First-principles data

Ir2RuZn in I-4m2, tetragonal was studied in r2SCAN, where its density equals 16.55 g/cm³, its decomposition energy ΔE_d (compound minus competing phases) equals 128 meV per atom, its cohesive energy equals 5.52 eV per atom and its DOS at E_F equals 0.78 per eV per atom.
Within r²SCAN+rVV10, K2ZrO3 in C2/m is found to have a density of 3.95 g/cm³, a decomposition energy ΔE_d (compound minus competing phases) of 6 meV per atom and a cohesive energy of 5.47 eV per atom. In experiments on K2ZrO3 (Pnma), the density is 3.3 g/cm³ (single crystal, X-ray density, X-ray diffraction).
RhSe2Tl in R-3m, rhombohedral was studied in r2SCAN, where its density equals 8.46 g/cm³, its cohesive energy equals 3.61 eV per atom and its DOS at E_F equals 0.291 per eV per atom.
AsLaNi in P-6m2, hexagonal was studied in PBE, where its density equals 7.26 g/cm³, its decomposition energy ΔE_d (compound minus competing phases) equals 12 meV per atom, its cohesive energy equals 5.05 eV per atom and its DOS at E_F equals 0.48 per eV per atom.